Computed values

PtMnLaGe2 in I-4m2 (under biaxial strain of -3% in the (001) plane, other dimensions fixed) was studied in HSE06, where its calculated electronic band gap equals 0.00 eV.

Co2NbGe in Fm-3m was studied in rMGGAC, where its calculated electronic band gap equals 0.00 eV.

C24H20O4 in P2_1/c (under 4 GPa pressure) was studied in HISS, where its calculated electronic band gap equals 0.75 eV.

Within HSE06, Hg2Pb2SSe3 in R3m is found to have a calculated electronic band gap of 0.77 eV.